First-principles data

| Formula | Space group | Case | Functional | Remark | Result |
|---|---|---|---|---|---|
| MgCd5S2Se4 | R3 | In substituting for Cd (next to 1 S and 3 Se), 1 in 10 | AM05+U | doubtful: the moment doesn't fit the electron count, so bands are partly filled on this k-mesh | net magnetic moment of the simulation cell (spin only) 0.778 μ_B; highest spin moment of any atom 0.171 μ_B |
| ordered In0.75Ga0.125Al0.125N | Cm | neutral In-site vacancy (site 6 of 6), 32-atom cell | vdW-DF2 | - | net magnetic moment of the simulation cell (spin only) 3 μ_B; highest spin moment of any atom 0.473 μ_B |
| β-cristobalite SiO2 | I-42d | Re substituting for Si, 1 in 16 | HLE17 | doubtful: the run may have ended in a false, metastable or unconverged electronic or spin state | net magnetic moment of the simulation cell (spin only) 1.026 μ_B |
| LaCoC2 | Cc | Mn substituting for Co, 1 in 8 | BEEF-vdW | - | net magnetic moment of the simulation cell (spin only) 1.999 μ_B; highest spin moment of any atom 2.018 μ_B |
| Ca3BPO3 | P63/mmc | Se substituting for P, 1 in 6 | DFT-HSE06 | doubtful | net magnetic moment of the simulation cell (spin only) 0.500 μ_B; highest spin moment of any atom 0.015 μ_B |
| GaAl5P6 | R3 | neutral Al-site vacancy (site 2 of 3), 48-atom cell | TASK | - | net magnetic moment of the simulation cell (spin only) 2.994 μ_B; highest spin moment of any atom 0.306 μ_B |
| MgZn5S5Se | P3m1 | Bi-on-Se substitution, 1 in 4 | DFT-r2SCAN | doubtful: the moment doesn't fit the electron count, so bands are partly filled on this k-mesh | net magnetic moment of the simulation cell (spin only) 0.778 μ_B; highest spin moment of any atom 0.198 μ_B |
| KAgOsCl6 | P312 | I substituting for Cl, 1 in 18 | DFT-r2SCAN | - | net magnetic moment of the simulation cell (spin only) 6 μ_B; highest spin moment of any atom 1.280 μ_B |
| WIrCo2 | Ama2 | - | r²SCAN+rVV10 | - | net magnetic moment of the simulation cell (spin only) 13.78 μ_B; highest spin moment of any atom 1.138 μ_B |
| β-Ba2TiO4 | - | Lu-on-Ba substitution (8-fold site), 1 in 8 | r²SCAN+rVV10 | - | net magnetic moment of the simulation cell (spin only) 1 μ_B; highest spin moment of any atom 0.376 μ_B |
| pyrite-type SiN2 | - | Cl-on-Si substitution, 1 in 16 | DFT-PBEsol | - | net magnetic moment of the simulation cell (spin only) 1 μ_B; highest spin moment of any atom 0.267 μ_B |
| Ti5Pt4NiGe5 | Cm | neutral Ge-site vacancy (site 2 of 5), 45-atom cell | SCAN+rVV10 | doubtful: the moment doesn't fit the electron count, so bands are partly filled on this k-mesh | net magnetic moment of the simulation cell (spin only) 1.759 μ_B; highest spin moment of any atom 0.230 μ_B |
| TaNbO5 | P2/m | Cl substituting for O (site 4 of 6), 1 in 20 | WC | - | net magnetic moment of the simulation cell (spin only) 1 μ_B; highest spin moment of any atom 0.353 μ_B |
| MgZnSiO4 | C2/m | neutral Mg vacancy (site 1 of 2), 28-atom cell | r²SCAN+D3(BJ) | - | net magnetic moment of the simulation cell (spin only) 1.999 μ_B; highest spin moment of any atom 0.206 μ_B |
| RbKAuSb | P21/m | Ca-on-Rb substitution, 1 in 8 | SCAN+rVV10 | doubtful | net magnetic moment of the simulation cell (spin only) 0.002 μ_B; highest spin moment of any atom 0.000 μ_B |
| CuCoNiO4 | Imma | Cl-on-O substitution (next to 1 Co, 1 Cu and 2 Ni), 1 in 16 | TASK | doubtful: the moment doesn't fit the electron count, so bands are partly filled on this k-mesh | net magnetic moment of the simulation cell (spin only) 18.51 μ_B; highest spin moment of any atom 3.088 μ_B |
| Ba2Mn2As2O | C2/m | neutral O-site vacancy, 28-atom cell | DFT-PBEsol | - | net magnetic moment of the simulation cell (spin only) 0.000 μ_B; highest spin moment of any atom 3.490 μ_B |
| Ti3Si5C8 | P3m1 | P-on-C substitution (site 2 of 8), 3.12% P | mBEEF | - | net magnetic moment of the simulation cell (spin only) 1 μ_B; highest spin moment of any atom 0.222 μ_B |
| alpha-TeO2 | P41212 | Re substituting for Te, 1 in 8 | LAK | - | net magnetic moment of the simulation cell (spin only) 3 μ_B; highest spin moment of any atom 2.537 μ_B |
| alpha-V2O5 | Pmmn | As substituting for O (1-fold site), 1 in 20 | DFT-r2SCAN | - | net magnetic moment of the simulation cell (spin only) 5 μ_B |
| AgBC4N4 | P-43m | Ca-on-Ag substitution, 1 in 4 | DFT-PBEsol | - | net magnetic moment of the simulation cell (spin only) 1 μ_B; highest spin moment of any atom 0.078 μ_B |
| BiTaO4 | P-1 | Ce substituting for Ta (site 1 of 2), 1 in 4 | DFT-PBEsol | doubtful: the moment doesn't fit the electron count, so bands are partly filled on this k-mesh | net magnetic moment of the simulation cell (spin only) 0.833 μ_B; highest spin moment of any atom 0.140 μ_B |
| AgCNS | Pnnm | Hg-on-Ag substitution, 1 in 8 | MS1 | doubtful: the moment doesn't fit the electron count, so bands are partly filled on this k-mesh | net magnetic moment of the simulation cell (spin only) 0.779 μ_B; highest spin moment of any atom 0.258 μ_B |
| MgCd3Te4 | Pm | neutral Cd vacancy (site 3 of 3), 32-atom cell | DFT-HSE06 | doubtful | net magnetic moment of the simulation cell (spin only) 2 μ_B |
| tetragonal SrTiO3 | I4/mcm | La substituting for Sr, 1 in 8 | DFT-HSE06 | doubtful | net magnetic moment of the simulation cell (spin only) 0.500 μ_B; highest spin moment of any atom 0.053 μ_B |
| infinite-layer SrCuO2 | P4/mmm | V substituting for Sr, 1 in 8 | HSEsol | - | net magnetic moment of the simulation cell (spin only) 1 μ_B; highest spin moment of any atom 1.688 μ_B |
| Mg3Cd3S2Se4 | P3m1 | As-on-S substitution (next to 4 Mg), 1 in 8 | PBEsol+SOC | - | net magnetic moment of the simulation cell (spin only) 0.979 μ_B; highest spin moment of any atom 0.260 μ_B; magnitude of the largest atomic orbital magnetic moment 0.006 μ_B |
| Ba3ZrTi2O9 | Amm2 | F-on-O substitution (next to 1 Ti), 1 in 18 | DFT-HSE06 | doubtful | net magnetic moment of the simulation cell (spin only) 0.500 μ_B; highest spin moment of any atom 0.098 μ_B |
| Mg2CdZn4O7 | Cm | neutral F interstitial defect, 28-atom cell | DFT-r2SCAN | - | net magnetic moment of the simulation cell (spin only) 0.980 μ_B; highest spin moment of any atom 0.167 μ_B |
| KGaCr2O8 | C2/m | neutral O-site vacancy (site 1 of 3), 36-atom cell | r²SCAN+rVV10 | - | net magnetic moment of the simulation cell (spin only) 2 μ_B |
| ScRhZn4 | F-43m | Nb-on-Sc substitution, 1 in 4 | r²SCAN+D3(BJ)-ATM | - | net magnetic moment of the simulation cell (spin only) 2 μ_B; highest spin moment of any atom 1.184 μ_B |
| CaPdO3 | Cmcm | neutral Pd on the Ca site, 30-atom cell | PBEsol+SOC | - | net magnetic moment of the simulation cell (spin only) 1.984 μ_B; highest spin moment of any atom 0.897 μ_B; magnitude of the largest atomic orbital magnetic moment 0.188 μ_B |